DFT results

MS-B86bl gives a neutral Sc-on-Sb antisite in ScSbO4 in I41md (24-atom cell) a total spin moment per cell of 2 μB and a largest local spin magnetic moment μ_spin of 0.573 μB.
r2SCAN+SOC predicts that a Rh-on-Ir substitution in Ir4InSe8 in I-4m2 (sublattice concentration 1/8) has an electronic DOS in a window of about ±0.4 eV centered on the Fermi energy of 0.417 states/eV per atom.